First-principles data

[r²SCAN] tetragonal Ga₄InPt₃Sr₂ (P4̄m2, No. 115): ρλ product along the least favorable axis = 36.9 ×10⁻¹⁶ Ω m²
[r2SCAN+rVV10] trigonal ReLiNaBr₆ (P3̄1c, No. 163): ΔE_f = -1.01 eV per atom
[r2SCAN + SOC] monoclinic AgSrSbTe₃ (P2₁/m, No. 11): magnitude of the valence-band spin splitting = 0.00 meV, valence-band spin-splitting coefficient α = 0.00 eV Å, energy separation of the spin-split conduction bands = 0.00 meV, conduction-band spin-splitting coefficient α = 0.00 eV Å
[r2SCAN+rVV10] monoclinic C₂H₆NO₄RbS₂ (P2₁/c, No. 14): electron m* at 10° relative to the a–b plane normal = 0.55 m₀, electron m* at 10° relative to the a axis = 0.58 m₀, effective electron mass in the b direction = 0.72 m₀